orthorhombic Ca2In5Sn (space group Pbam)
functional: DFT-r2SCAN
permittivity at 633 nm (ε1): -26
permittivity at 633 nm (ε2): 16